Simulation summary

When ThS$_2$ (thorium(IV) sulfide) [P$\bar{6}$2m, #189] is calculated with DFT (r2SCAN), the ρ$_{calc}$ is 7.29 g/cm3 and the atomisation energy per atom is 6.22 eV/atom. In experiments on ThS2 (Pnma), the density is 7.3 g/cm³ (pycnometry) and the cohesive energy is 6.15 eV per atom (heats of formation).
When MgBe$_2$O$_3$ [Cmc2$_1$, #36] is calculated with DFT (r2SCAN), the ρ$_{calc}$ is 3.06 g/cm3, the energy relative to competing phases is 56 meV per atom and the atomisation energy per atom is 5.89 eV/atom.
We ran DFT (r2SCAN) on Ra$_3$Dy$_4$O$_9$ [P3, #143] and found that its ρ$_{calc}$ is 8.68 g/cm3 and its energy relative to competing phases is 10 meV per atom.
When Cs$_2$Cu$_2$TiS$_4$ [P4$_2$/mcm, #132] is calculated with DFT-PBE, the ρ$_{calc}$ is 4.14 g/cm3, the energy relative to competing phases is -54 meV per atom and the atomisation energy per atom is 3.97 eV/atom.
We ran r2SCAN+U on Ba$_6$Ni$_5$O$_{16}$ [Cm, #8] and found that its ρ$_{calc}$ is 5.78 g/cm3 and its energy relative to competing phases is 76 meV per atom.
When ThZrN$_2$ [R$\bar{3}$m, #166] is calculated with DFT (r2SCAN), the ρ$_{calc}$ is 10.18 g/cm3, the atomisation energy per atom is 7.10 eV/atom and the D(E$_F$) is 0.31 per eV per atom.
We ran DFT (r2SCAN) on V$_2$MoB$_6$ [P6/mmm, #191] and found that its ρ$_{calc}$ is 6.00 g/cm3, its energy relative to competing phases is 60 meV per atom, its atomisation energy per atom is 6.40 eV/atom and its D(E$_F$) is 0.39 per eV per atom.
We ran DFT (r2SCAN) on Li3Mg4Hf9Cd2 [R3] and found that its ρ$_{calc}$ is 8.53 g/cm3, its energy relative to competing phases is 258 meV per atom, its atomisation energy per atom is 3.77 eV/atom and its D(E$_F$) is 0.55 per eV per atom.
We ran r2SCAN+rVV10 on Gd$_2$SbAs [R$\bar{3}$m, #166] and found that its ρ$_{calc}$ is 7.68 g/cm3, its energy relative to competing phases is 19 meV per atom, its atomisation energy per atom is 5.15 eV/atom and its D(E$_F$) is 0.13 per eV per atom.
We ran DFT-PBE on zircon gadolinium orthovanadate and found that its ρ$_{calc}$ is 5.36 g/cm3, its energy relative to competing phases is -209 meV per atom and its atomisation energy per atom is 6.61 eV/atom. As measured, it has a density of 5.47 g/cm³ (single crystal).
We ran DFT (r2SCAN) on Re$_2$Co$_3$Be [P6$_3$/mmc, #194] (no spin) and found that its ρ$_{calc}$ is 14.18 g/cm3, its atomisation energy per atom is 5.52 eV/atom and its D(E$_F$) is 1.012 per eV per atom.
When Bi2Ge2Te2Se3 [P-3m1] is calculated with r2SCAN+D4, the ρ$_{calc}$ is 6.63 g/cm3 and the D(E$_F$) is 0.016 per eV per atom.